First-principles data

GeLiO5Ta in P2_1/c, No. 14 was studied in r2SCAN, where its B0 equals 116 GPa.
Within r2SCAN, CuInPd in I4mm, No. 107 is found to have a B0 of 134 GPa.